Simulation summary

Sb₂PI (space group R-3m, no. 166) (at 4.5 GPa) was studied in PBE, where its average volume per atom equals 25.3 A^3/atom.